First-principles data

Crystal	Space group	System	Theory	Remark	Result
HfZr<sub>2</sub>VO<sub>8</sub>	I-42m	-	PBEsol	doubtful	near-Fermi-level density of states (DOS, window half-width ≈ 0.4 eV) 0.210 states/eV per atom; degree of spin polarisation around E<sub>F</sub> 97.24 %
Zr2Pt2SSe7	P3m1	on the lattice of Ti2Pt2SSe7	LDA	-	near-Fermi-level density of states (DOS, window half-width ≈ 0.4 eV) 0.201 states/eV per atom
Ni<sub>4</sub>SiGe<sub>3</sub>	Pmn2<sub>1</sub>	uniaxial [001] strain of +3%, laterally clamped	r2SCAN	-	near-Fermi-level density of states (DOS, window half-width ≈ 0.4 eV) 0.326 states/eV per atom; tension-positive uniaxial stress 5.519 GPa
HfZrNb<sub>2</sub>O<sub>8</sub>	P-4m2	+3% biaxial strain parallel to (001)	LDA	doubtful	near-Fermi-level density of states (DOS, window half-width ≈ 0.4 eV) 0.496 states/eV per atom
RuCo4Si10	Immm	-1.5% biaxial strain in the (001) plane	LDA	-	near-Fermi-level density of states (DOS, window half-width ≈ 0.4 eV) 0.419 states/eV per atom
Ti<sub>3</sub>Ta<sub>3</sub>Al<sub>2</sub>C<sub>4</sub>	P3m1	-	PBEsol	-	near-Fermi-level density of states (DOS, window half-width ≈ 0.4 eV) 0.340 states/eV per atom
TaW<sub>5</sub>N<sub>6</sub>	C2/m	-	LDA	-	near-Fermi-level density of states (DOS, window half-width ≈ 0.4 eV) 0.379 states/eV per atom
Ti<sub>3</sub>C<sub>2</sub>Ge MAX phase	-	under biaxial strain of +1.5% in the (0001) plane, other dimensions fixed	PBEsol	-	near-Fermi-level density of states (DOS, window half-width ≈ 0.4 eV) 0.312 states/eV per atom; ΔE vs. the undeformed cell 7.766 meV per atom; mean biaxial stress (tension positive) 6.711 GPa
CrVO4-type PVO<sub>4</sub>	Cmcm	without spin polarization	PBEsol	doubtful	near-Fermi-level density of states (DOS, window half-width ≈ 0.4 eV) 0.624 states/eV per atom
GaB<sub>7</sub>N<sub>7</sub>P	Imm2	-	LDA	-	near-Fermi-level density of states (DOS, window half-width ≈ 0.4 eV) 0.065 states/eV per atom
ZrHfMo<sub>4</sub>N<sub>6</sub>	P-3m1	uniaxially strained by -2% along [0001]	PBEsol	-	near-Fermi-level density of states (DOS, window half-width ≈ 0.4 eV) 0.347 states/eV per atom; ΔE vs. the undeformed cell 8.690 meV per atom; tension-positive uniaxial stress -13.02 GPa
Hf<sub>5</sub>NbN<sub>6</sub>	P-3m1	-	r2SCAN	-	near-Fermi-level density of states (DOS, window half-width ≈ 0.4 eV) 0.307 states/eV per atom
Ni2Zn3Si	Fd-3m	-	revPBE	doubtful	near-Fermi-level density of states (DOS, window half-width ≈ 0.4 eV) 0.318 states/eV per atom
HfNb<sub>3</sub>N<sub>4</sub>	Pmm2	-	r2SCAN+rVV10	-	near-Fermi-level density of states (DOS, window half-width ≈ 0.4 eV) 0.309 states/eV per atom
TaMo<sub>5</sub>N<sub>6</sub>	C2/m	uniaxially strained by +1.2% along [010]	PBEsol	-	near-Fermi-level density of states (DOS, window half-width ≈ 0.4 eV) 0.435 states/eV per atom; ΔE vs. the undeformed cell 1.959 meV per atom; tension-positive uniaxial stress 5.305 GPa
LiAg<sub>2</sub>Sn	P4<sub>2</sub>/mmc	-	PBE+D3	-	near-Fermi-level density of states (DOS, window half-width ≈ 0.4 eV) 0.245 states/eV per atom
silver gallium ditelluride	Ama2	-	PBEsol	-	near-Fermi-level density of states (DOS, window half-width ≈ 0.4 eV) 0.164 states/eV per atom
WMo<sub>3</sub>Se<sub>3</sub>Te<sub>5</sub>	Pm	+3% biaxial strain parallel to (001)	PBE+D3(BJ)	-	near-Fermi-level density of states (DOS, window half-width ≈ 0.4 eV) 0.357 states/eV per atom; ΔE vs. the undeformed cell 20.40 meV per atom; mean biaxial stress (tension positive) 4.692 GPa
TiVS<sub>4</sub>	P-3m1	in the HfVS<sub>4</sub> lattice	PBE	-	near-Fermi-level density of states (DOS, window half-width ≈ 0.4 eV) 0.468 states/eV per atom; degree of spin polarisation around E<sub>F</sub> 61.50 %; maximum atom-resolved spin moment 1.132 μ_B
InB<sub>7</sub>P<sub>8</sub>	Pmm2	at p = 1.5 GPa	r2SCAN+D3(BJ)	-	near-Fermi-level density of states (DOS, window half-width ≈ 0.4 eV) 0.077 states/eV per atom
Hf<sub>3</sub>CN<sub>2</sub>	P2<sub>1</sub>/m	+1% biaxial strain parallel to (001)	PBEsol	-	near-Fermi-level density of states (DOS, window half-width ≈ 0.4 eV) 0.253 states/eV per atom; ΔE vs. the undeformed cell 3.807 meV per atom; mean biaxial stress (tension positive) 5.364 GPa
Ni<sub>2</sub>AuSn	P4/mmm	-	PBE	-	near-Fermi-level density of states (DOS, window half-width ≈ 0.4 eV) 0.616 states/eV per atom
Hf2NbTiO8	P-42m	-	PBE	doubtful: the run may have ended in a false, metastable or unconverged electronic or spin state	near-Fermi-level density of states (DOS, window half-width ≈ 0.4 eV) 0.358 states/eV per atom; maximum atom-resolved spin moment 0.000 μ_B
HfZr<sub>3</sub>Nb<sub>2</sub>N<sub>6</sub>	P3m1	+0.5% biaxial strain parallel to (0001)	PBEsol	-	near-Fermi-level density of states (DOS, window half-width ≈ 0.4 eV) 0.374 states/eV per atom; mean biaxial stress (tension positive) 2.330 GPa